First-principles data

## orthorhombic Sr2Cu3AgTe4 (space group C222, no. 21)
HSE06 hybrid DFT results
average nearest-neighbor distance around Cu (CN = 8): 2.848 Å